Simulation summary

HSE06 hybrid DFT run on ordered AgBr₀.₅Cl₀.₅ (P4/mmm) (remark: doubtful: it includes the strain energy of another functional's geometry) finished: AgBr–AgCl mixing energy (Fm3̄m endmembers as reference) = 4.801 meV per atom